* trigonal Ge₂Si in P31m, #157, V_Si⁰ defect, 36-atom simulation cell: B3PW91 (remark: doubtful) total spin moment m_s of the cell 2 Bohr magnetons
* hexagonal Ti₆NiAl₂ in P6̄2m, #189, V_Ti⁰ defect (13-fold site), 27-atom simulation cell: r²SCAN D(E) averaged from about 0.4 eV below to about 0.4 eV above E_F 0.950 states/eV per atom
* Mg₈SiSn₃, (111) surface slab, slab thickness of about 12 Å: PBEsol a-axis length 9.392 angstrom, average nearest-neighbor distance ⟨d_NN⟩ 2.782 angstrom, thickness d from the bottommost to the topmost atom 9.110 angstrom
* Ta5Se8 in C2/m, S substituting for Se (site 1 of 3), 1 in 16: PBEsol D(E) averaged from about 0.4 eV below to about 0.4 eV above E_F 0.562 states/eV per atom
* ZrTaMo2S8 in Pmm2, Bi substituting for Mo (site 1 of 2), 1 in 4: rev-vdW-DF2 D(E) averaged from about 0.4 eV below to about 0.4 eV above E_F 0.498 states/eV per atom
* 2H-cadmium iodide, nanosheet, layer count 2: r²SCAN EA 3.8 eV
* Sc₂RuIr, (110) surface slab, slab thickness of about 9 Å: PBEsol a-axis length 4.489 angstrom, unit-cell edge length b 6.348 angstrom, average nearest-neighbor distance ⟨d_NN⟩ 2.691 angstrom, thickness d from the bottommost to the topmost atom 6.750 angstrom
* trigonal Pt₃TeSSe₄ in P3m1, #156, Te_Se⁰ defect (site 4 of 4), 36-atom supercell, elemental reference states: HSE06+D3(BJ) (remark: doubtful: it includes the strain energy of another functional's geometry) defect formation energy -0.1 eV
* rock-salt SrO in Fm-3m, Br substituting for O, 1 in 16: WC (remark: doubtful) total spin moment m_s of the cell 0.008 Bohr magnetons, highest spin magnetic moment among all atomic sites 0.000 Bohr magnetons
* WMnFe4 in F-43m, neutral Fe vacancy, 24-atom cell: r²SCAN mean outward relaxation of the nearest neighbours around the defect -0.166 angstrom, maximum atomic displacement in the host lattice 0.217 angstrom
* cubic ScZrPtPd in F4̄3m, #216: PBEsol stiffness matrix element C44 46.52 GPa, Poisson's ratio ν_H in the Hill approximation 0.397, isotropic aggregate V_P 4.410 km s⁻¹, polycrystalline shear wave velocity 1.823 km s⁻¹, elastic Debye temperature θ_D 235.4 K
* tetragonal Ta₂NbAl₉ in I4/mmm, #139, Fe_Al defect (site 4 of 4), substitution level 1/36: PBEsol substitution energy 1.3 eV